Computed values

## calcium platinum silver germanide Ca$_{2}$Pt$_{3}$AgGe$_{4}$ (P$\bar{4}$m2), neutral antisite Pt on the Ge sublattice (site 1 of 3), relative to the pure elements, supercell of 30 atoms
r2SCAN meta-GGA results
formation energy: 0.4 eV

## BaO$_{2}$F (R3m), neutral F self-interstitial, relative to the pure elements, supercell of 32 atoms
SevenNet-0 (machine-learned potential) results
formation energy: -2.3 eV

## InGa3Al2P6 (Pmm2), neutral P vacancy (site 6 of 6), 24-atom cell, from the pure elements
rSCAN results
remark: doubtful: it includes the strain energy of another functional's geometry
formation energy: 3.9 eV

## intermetallic Co$_{4}$PtNi$_{3}$ (Pmma), neutral antisite Pt on the Co sublattice (site 1 of 2), relative to the pure elements, supercell of 32 atoms
N12 results
remark: doubtful: it includes the strain energy of another functional's geometry
formation energy: -0.1 eV